N_O in monoclinic Ga2O3 (-1 charge state, 4-fold coordinated O site, Cs symmetry) was studied in PBEsol at r2SCAN's lattice, where its d_min(N–Ga) at the defect equals 1.850 Å.

A Ga_In-N_O pair in cubic In2O3 (defect charge -1, C1 point symmetry) was studied in HSE06 at r2SCAN's lattice, where its nitrogen–gallium bond distance in the defect center equals 1.975 Å.